rhodium (Fm3̄m), cleavage through a sheet of interstitial H in the (111) plane, 5.33 H per nm² or 1 per 3 primitive cells of the plane, neutral cell, cut between atomic planes 2.19 Å apart; PBEsol on rescaled r²SCAN geometries (remark: not checked against measurements; may be of another magnetic state); W_sep(with H) − W_sep(pure) per H atom for rigid cleavage: -0.72 eV; rigid-block cohesive strength estimated at the separation of maximum traction in r2SCAN: 34.4 GPa; estimated change in peak cohesive stress (σ_max − σ_max,pure)/σ_max,pure at the r2SCAN peak-traction opening: -9.6 %